Calculated properties

Task: estimate the r2SCAN meta-GGA result for an In atom (bonded to 5 O at 2.06 to 2.32 Å) (the higher in coupling of 2 such) in amorphous multicomponent oxide with In, Ga and Zn cations in a mole ratio of 3:2:1 (quenched, defect-free, sample ID 7) (remark: such values missed their lab check, which had only other elements; a learned potential made the glass).
Answer: ¹¹⁵In quadrupolar coupling constant C_Q 454 MHz and electric field gradient asymmetry parameter 0.38